amorphous Ta2O5 with 4.7 OH per nm², carrying the product of O-H* + MoO2(acac)2 → O-MoO2(acac)* + Hacac, reaction MoO2(acac)* + H2 → MoHO2* + Hacac, 1.27 nm² cell by r2SCAN+rVV10 (remark: one patch of a glass that a learned potential made; the precursor's own reaction is doubtful; the reference surface relaxed to a lower form; the slab has a lower form) => zero-point energy correction to the transition-state energy relative to the separated reactants 0.11 eV